Simulation summary

At the LAK on r2SCAN geometries level, a Zn atom (bonded to 4 O; 3.94 Å from the defect) at an O vacancy (charge 0; the missing O was bonded to 2 In and 1 Ga; nearest metals Ga at 1.5 Å, In at 1.7 Å, In at 2.2 Å, Ga at 3.3 Å and Ga at 3.5 Å) in amorphous InGaZnO_x (In/Ga/Zn molar ratio 1/1/2) (remark: such values missed their lab check; a learned potential made the glass) shows a quadrupole coupling C_Q of ⁶⁷Zn of 19.7 MHz.